Computed values

At the r²SCAN on r²SCAN+rVV10 geometries level, the reaction Si-N + CH3OH → Si-OCH3 + H-N of one molecule with one Si-N bond in Si<sub>28</sub>B<sub>24</sub>N<sub>54</sub>C<sub>8</sub>H<sub>10</sub> model of amorphous SiBCN with 8 at.% hydrogen (for one representative 1.78 Å Si–N bond, attacked Si coordinated by 4 N, leaving N by 3 Si, at 111° and 122° to the breaking bond) (remark: not checked against measurements; the glass is a bond-switching model; this glass's gap and easiest reactions may be those of defects) shows an initial-state energy (molecule next to the bond) referenced to the free gas and the bare glass of 1.77 eV.
According to DFT (PBEsol), an atomic F adsorbate on the (110)-oriented surface of AlRu in Pm-3m (vicinal (5 4 -1), unreconstructed, [1-11] step direction, terrace width 10.9 Å, F in the middle of the terrace (2 Al + 1 Ru of the terrace), 10.3 Å of step per F) (remark: not checked against measurements) has an energy relative to the most stable terrace site of 0.00 eV.
According to DFT (r2SCAN), V on Ti's site in amorphous TiB2 (mean over sites) (remark: not checked against measurements; a learned potential made the glass; sites were chosen for an easy hop of the host's atom) has a binding energy to a neighboring Ti vacancy (positive = attractive) of -0.06 eV, a vacancy exchange barrier with a neighboring Ti vacancy of 1.94 eV and a Q − Q<sub>self</sub> for the vacancy hop, with Ti as the self-diffusing atom (barrier difference less binding) of 0.28 eV.
At the HISS level, Se on O's site in bixbyite In2O3 in Ia-3 (net spin 0 μB at charge +6 and 1 μB at charge +5) (remark: it has rearranged away from the named sites; one charge is never the lowest (negative U); an unsure charge correction; one vibration describes it poorly; from an extrapolated curve; such values missed their lab check) shows a S<sub>HR</sub> in charge state +5, from the geometry of charge state +6 of 73.
According to r²SCAN on HSE06 geometries, Ge on C's site next to Mg on C's site in C in Fd-3m (charge +1, spin 1/2, about Cs symmetry, nucleus: Ge with 4 C at 1.85 to 2.35 Å and 1 Mg at 2.25 Å, part of the defect, 2.45 Å from the atom with the most spin) has a ⁷³Ge quadrupolar coupling constant of -57.0 MHz and a net unpaired spin inside the atomic Voronoi polyhedron of -0.010 electrons.
According to r²SCAN on HSE06 geometries, the Al<sub>Ge</sub>-H<sub>i</sub> associate in quartz-type GeO<sub>2</sub> (+1 charge state, S = 1/2, symmetry close to C1) (remark: HSE06, which gave the structure, may spread the hole too far) has a sum of Al atomic spin populations of -0.01 electrons, a sum of Ge atomic spin populations of -0.02 electrons, a sum of H atomic spin populations of 0.00 electrons and a sum of O atomic spin populations of 1.03 electrons.
At the DFT (r2SCAN) level, the 10 non-hydroxyl O atoms (those within 4 Å of the defect) at interstitial H (charge -1; as a hydroxyl; nearest metals Zn at 2.3 Å, Zn at 2.4 Å, Ga at 2.6 Å, Zn at 2.9 Å and Ga at 2.9 Å) in amorphous Ga-Zn oxide (Ga:Zn = 1:1) (remark: not checked against measurements; a learned potential made the glass; metals trap two of the electrons; includes a lasting rearrangement of the glass; without the cell's charged background, about 0.2 eV higher per unit of positive charge) shows an initial-state ⟨E<sub>B</sub>(defect) − E<sub>B</sub>(no defect)⟩ for the O 1s level of the same atoms of 0.01 eV.
At the DFT (PBEsol) level, a lone Cu adatom on the In-alloyed Al(111) surface, with In in 25% of top-layer sites (remark: the same calculation in r2SCAN+rVV10 missed its lab check on metal adatoms; the adatom is metastable, as it's lower once it enters or rearranges the surface; the added element's arrangement is assumed) shows an adatom binding energy relative to the free atom (negative = bound) of -3.387 eV.
At the ωB97M-V//r²SCAN+rVV10 level, the reaction Sn(HCOO)2* + F* + HCOOH(g) → Sn(HCOO)3* + HF(g) at a top Sn atom (originally bonded to 5 O and 1 F) on fluorinated rutile SnO2(110), with 9.3 F per nm² (1.29 nm² cell) (remark: not checked against measurements; a state may be metastable; sensitive to the slab's thickness) shows a reaction energy of the ligand's uptake of 0.27 eV.
At the DFT (PBEsol) level, the band of the O-H stretch of OH bonded to Hf (the higher in wavenumber of 2 such; one mode per cell) at the reacting site after the step O-H* + O-Hf(OH)3* → (O)2Hf(OH)2* + H2O (earlier: HfCl4 binds at O-H and loses Cl as HCl, then H2O replaces the grafted group's Cl with OH, releasing HCl (three times)) on amorphous SiO<sub>2</sub> with 4.1 OH/nm² (1.5 nm² supercell) (remark: not checked against measurements; one small patch, and a learned potential made the glass; the product may have lower forms; rough, from few k-points) shows an infrared band strength per cell, summed over the two in-plane axes of 12 km/mol.
At the DFT-LDA level, layered hexagonal (held flat) GaN with Ca on 16.7% of the cation sites and Zr on 16.7% of the cation sites (clamped to the wurtzite phase's (0001) plane at -2% biaxial strain, one quasi-random Ga32Ca8Zr8N48 cell) (remark: not checked against measurements) shows a relative energy (wurtzite film = 0) of 399.4 meV per formula unit.
At the r²SCAN ΔSCF level, the Al<sub>Y</sub>-N<sub>O</sub> associate in cubic O<sub>3</sub>Y<sub>2</sub> (charge -1, on the Y site with 6 O at 2.25 to 2.33 Å, atom: Y with 5 O at 2.16 to 2.44 Å and 1 N at 2.38 Å, 2.4 Å from the defect) (remark: such values missed their lab check, which had only other elements) shows an Y 3d XPS chemical shift vs. the equivalent site in the defect-free crystal of -0.75 eV, an Y 3d core-level binding energy shift relative to the average over Y sites in the perfect crystal of -0.77 eV, an initial-state Y 3d binding-energy shift with respect to the corresponding site in the pristine crystal of -0.60 eV and a final-state contribution to the Y 3d core-level shift relative to the same site in the perfect crystal of -0.15 eV.
According to DFT (r2SCAN), 4H-SiC (P63mc) with Se on 6.25% of the C sites (3.0×10²¹ cm⁻³) (periodic array of neutral dopants, site beside 4 Si (hexagonal), at the undoped r2SCAN lattice, site symmetry 3m, no spin-orbit coupling) (remark: not checked against measurements; the structure may be peculiar to so small a cell; another form is close in energy, and other methods may prefer it; the conduction band edge is ill-defined) has a ΔE<sub>C</sub> on doping, lowest sublevel of the split edge of -2.563 eV, a spectral weight (split conduction band edge, lowest level) of 11 %, a ΔE of the second-lowest split CBM level (doped minus undoped) of -0.357 eV, an unfolding weight of the second CBM sublevel in order of increasing energy of 16 %, a dopant-induced energy shift of the third-lowest level arising from conduction-band-edge splitting of -0.084 eV and a weight of the third-lowest level split from the CBM of 40 %.
At the RPBE on r²SCAN geometries level, one impact of a neutral 50 eV Ar atom on Cl-covered monoclinic HfO<sub>2</sub>(-111) with 2.3 terminal (on-top) and 6.9 bridging Cl per nm² (incident along the normal, aimed at a point 0.1 Å from the highest Hf atom, on a line that passes 0.10 Å from Hf at the top and 1.27 Å from O 1.5 Å below the top, slab at 0 K, at the moment of the greatest force on the projectile) (remark: not checked against measurements; one trajectory, not a mean) shows a potential energy with respect to the substrate at rest and the projectile at infinite separation of 40.14 eV.
According to r²SCAN molecular dynamics, the recoil ejection of SiH2F from the surface of HF-treated Si(110) (starting termination of one H per top Si, uptake of 3.2 HF per nm²) (single trajectory, recoil energy 5.3 eV, whole SiH<sub>2</sub>F group kicked along the outward surface normal, 1 Si–Si bond to the surface, group's Si atom 0.95 Å below the topmost atom, 1.25 nm² cell, 0 K) has a force on SiH<sub>2</sub>F at 11.8 fs (positive back toward the surface) of 1.89 eV/Å, a force on SiH<sub>2</sub>F at 23.8 fs (positive back toward the surface) of 2.06 eV/Å, a force on SiH<sub>2</sub>F at 38.8 fs (positive back toward the surface) of 1.89 eV/Å, a force on SiH<sub>2</sub>F at 55.3 fs (positive back toward the surface) of 1.77 eV/Å, a force on SiH<sub>2</sub>F at 77.8 fs (positive back toward the surface) of 1.42 eV/Å and a force on SiH<sub>2</sub>F at 109.3 fs (positive back toward the surface) of 0.36 eV/Å.
At the LAK on r²SCAN geometries level, InGaZnO4 (R3m) with B on 6.25% of the Zn sites (7.7×10²⁰ cm⁻³) (crystal with Ga and Zn in separate layers, periodic array of neutral dopants, at the undoped r2SCAN lattice, site symmetry m, no spin-orbit coupling) (remark: not checked against measurements; another form is close in energy, and other methods may prefer it) shows a relative band velocity at E<sub>F</sub> (doped/undoped, with the dopant-array band-folding correction) of 0.99, an unfolded spectral weight at the Fermi level of 97 %, a B contribution to the band at the Fermi level of 0.2 % and a percentage contribution of the replaced atom to the undoped band at the Fermi level of 0.5 %.
According to r²SCAN+rVV10, Sr<sub>Bi</sub> in alpha-Bi<sub>2</sub>Te<sub>3</sub> has a Bader charge on Sr for defect charge state q = -1 of 1.44 e.
At the r²SCAN on HSE06 geometries level, the Cl<sub>C</sub>-F<sub>i</sub> associate in 4H-CSi (4H polytype, charge -1, spin 1/2, on the hexagonal site of C, about C1 symmetry, nucleus: Cl with 3 Si at 2.03 to 2.53 Å and 1 F at 2.20 Å, part of the defect, 2.53 Å from the atom with the most spin) (remark: the isotropic part lacks core polarization; in a test radical the isotropic part was over 25% off the all-electron value) shows an a<sub>iso</sub>(³⁵Cl) of 21.0 MHz and an anisotropic HFCC b for ³⁵Cl (A∥ = a<sub>iso</sub> + 2b) of 2.33 MHz.
According to r²SCAN-D4/SMD//B3LYP-D4, the aqueous oxidation of the Si-H bond of Si(OH)3-H by ClO⁻ (3 further explicit waters, etchant at 1 mol/L, multistep oxidation) (remark: this method missed its lab check; only the oxidant's O transfer was searched, and its Cl transfer may be much faster) has a Gibbs free energy of activation ΔG‡ at 25 °C for the greatest climb from the reactants or any previously reached minimum of 30.8 kJ/mol and a log10 of the reaction rate per bond in 1/s from the Eyring equation at 25 °C with 1 M etchant of 7.4.
According to DFT (r2SCAN), the 60 Ga atoms in amorphous indium gallium oxide with an atomic In:Ga ratio of 1:5 (defect-free, melt-quenched sample 5) (remark: not checked against measurements; a learned potential made the glass) has a mean initial-state Ga 1s BE shift of the 34 atoms with 4 O nearest neighbors (vs. the overall Ga mean) of 0.03 eV and a mean initial-state Ga 1s BE shift of the 25 atoms with 5 O nearest neighbors (vs. the overall Ga mean) of -0.05 eV.
According to r²SCAN+rVV10, a ferroelectric o-phase (Pca21) Hf<sub>0.5</sub>Zr<sub>0.5</sub>O<sub>2</sub> (001) layer between two grounded Ti-terminated TiN (111) contacts (8 cation planes thick, ordered alloy, rock-salt TiN strained to fit the film, single domain, polarization counted from cubic fluorite, with Sn in place of all the outermost cations at its top interface, polarized away from the top interface, planes counted from the interface that the polarization points away from) (remark: not checked against measurements; an interface reacted; the film became distorted at an interface) has an average Bader charge of the cations in cation plane 1 of 1.46 e, an average Bader charge of the cations in cation plane 2 of 2.67 e, an average Bader charge of the cations in cation plane 3 of 2.68 e, an average Bader charge of the cations in cation plane 4 of 2.67 e, an average Bader charge of the cations in cation plane 5 of 2.67 e and an average Bader charge of the cations in cation plane 6 of 2.65 e.
At the r²SCAN+rVV10 level, the band of the rock of CH3 bonded to N (mixed with the antisymmetric deformation of CH3 bonded to N; the highest in wavenumber of 3 such; one mode per cell) at the reacting site after the step N-H* + Mo(NtBu)2(NMe2)2 → N-Mo(NtBu)2(NMe2)* + HNMe2 on NH<sub>2</sub>/NH-terminated β-Si<sub>3</sub>N<sub>4</sub>(0001) (6.0 NH<sub>2</sub> nm⁻², 6.0 NH nm⁻²) (1.5 nm² supercell) (remark: the product may have lower forms) shows a weight of the assigned motion in the band of 59 %.
At the r²SCAN+rVV10 level, Sn at the coincidence interface of Cu(111) with two sheets of 2H-MoS2 (preferred site, area per solute 1.04 nm², surface cell ratio 19:12, relative rotation 6.6°, residual MoS<sub>2</sub> strain -0.2% / -0.2%) (remark: an idealized interface, with no sites tried inside the MoS2) shows a nearest S neighbour distance from the Sn solute of 2.60 Å, a nearest Cu neighbour distance from the Sn solute of 2.61 Å, a net Bader charge of the Sn solute of 0.41 e, an on-site moment of the Sn solute by Hirshfeld population analysis of 0.00 μ_B and an atomic volume of the Sn solute (Voronoi) of 14.1 Å3.
According to LAK on r²SCAN geometries, an O atom (of a hydroxyl; neighbours Zn at 2.09 Å (which has 4 O), In at 2.13 Å (5 O), Zn at 2.22 Å (5 O); H at 1.041 Å; 1.04 Å from the defect) at interstitial H (charge -1; as a hydroxyl; nearest metals Zn at 2.4 Å, Ga at 2.5 Å, In at 2.6 Å, Zn at 2.7 Å and Zn at 2.7 Å) in amorphous In-Ga-Zn oxide (In:Ga:Zn = 1:4:1) (remark: such values missed their lab check; a learned potential made the glass; it may ionize in a larger cell; metals trap two of the electrons, and in HSE06 such forms are almost never as stable as charge +1) has a nuclear quadrupole coupling constant C_Q of ¹⁷O of -2.47 MHz and an asymmetry η<sub>Q</sub> of the quadrupole coupling tensor of 0.18.
At the PBEsol on r²SCAN geometries level, substitutional La on the Ti site in amorphous TiSi (avg. over sites) (remark: not checked against measurements; a learned potential made the glass; only 2 sites gave a value; sites were chosen for an easy hop of the host's atom) shows a vacancy exchange barrier with a neighboring Ti vacancy of 0.64 eV.
According to HSE06 ΔSCF on r²SCAN+rVV10 geometries, a C atom (in C3H5O2; bonded to 2 O and C) of reacted EtCOOH (split into C3H5O2 (on Zr) and H (on O)) on clean m-ZrO<sub>2</sub>(-111) (coverage = 0.75/nm2) (remark: not checked against measurements; other products may be lower; less sure, as electrons probably drifted into a level that the hole pulls down) has a core-level C 1s binding-energy shift relative to C bonded to 2 O and C in gaseous EtCOOH of -1.24 eV.
According to optB86b-vdW on r²SCAN geometries, Fe impurity in CTa in Fm-3m (Δμ<sub>i</sub> ≤ 0 and vacancy E<sub>f</sub> ≥ 0 as the only bounds on the rich limits, no limits from other compounds) (remark: the same calculation in r2SCAN missed its lab check) has an equilibrium activation energy for diffusion by the Ta vacancy mechanism, relative to its most stable site (Ta-rich limit) of 7.44 eV, an equilibrium activation energy Q for diffusion via C vacancies in the Ta-rich limit, measured from its lowest-energy site of 3.17 eV, an equilibrium activation energy Q for diffusion via Ta vacancies in the C-rich limit, measured from its lowest-energy site of 6.84 eV and an equilibrium activation energy for diffusion by the C vacancy mechanism, relative to its most stable site (C-rich limit) of 4.96 eV.
At the r²SCAN+rVV10 level, rock salt ZnO with Hf on 2.08% of the cation sites and compensating vacancies on 2.08% of the cation sites (stress-free, one quasi-random Zn46HfO48 cell) shows an average Bader charge of Zn of 1.34 e, an average Bader charge of Hf of 2.67 e and an average Bader charge of O of -1.34 e.
At the PBE0-D3(BJ) on r²SCAN+rVV10 geometries level, the reaction Al-O + HCl → Al-Cl + H-O of one molecule with one Al-O bond in Al<sub>3</sub>O<sub>3</sub>N glass (cleavage of one typical 1.83 Å bond between the attacked Al (bonded to 4 O, 1 N) and O (bonded to 3 Al, at 114° and 129° to the cleaved bond)) (remark: the same calculation in r2SCAN+rVV10 missed its lab check on reaction energies; a learned potential made the glass; other bonds change too; the search is unsure in glasses with a metal; the molecule falls apart with no barrier; the attacked bond doesn't fully break) shows a ΔE<sub>rxn</sub> (vs. free molecule + empty glass, negative = favourable) of 2.55 eV.
According to HSE06 on r²SCAN geometries, a Ga atom (bonded to 4 O; 3.18 Å from the defect) at an O vacancy (charge +2; the missing O was bonded to 1 In, 1 Ga and 2 Zn; nearest metals Zn at 1.5 Å, Ga at 2.3 Å, In at 2.4 Å, Ga at 3.2 Å and Zn at 3.3 Å) in InGaZnO<sub>4</sub> in a low-density amorphous state at 5.53 g/cm³ (remark: such values missed their lab check; a learned potential made the glass) has a gallium-71 quadrupolar coupling C_Q of -13.3 MHz.
According to RPBE//r²SCAN+rVV10, the removal of one surface atom as RuCl3(g) on Cl-adsorbed Ru(10-10) (θ = 6.5 Cl/nm², initially adsorbate-free surface) (surface unit cell of 0.92 nm²) (remark: not checked against measurements; an upper bound; r2SCAN+rVV10's magnetism here may be an artefact) has a removal energy of the most easily removed site found, with surface species providing any ligands of 5.74 eV.
According to hybrid DFT (HSE06), La<sub>Al</sub> in AlGa<sub>3</sub>P<sub>4</sub> in P-43m (ordered phase of the alloy) (remark: less sure for a partly filled d or f shell; a charge may not be stable) has a (0/+1) charge transition level above the VBM of 0.09 eV and a (0/+1) charge transition level below the CBM of 2.20 eV.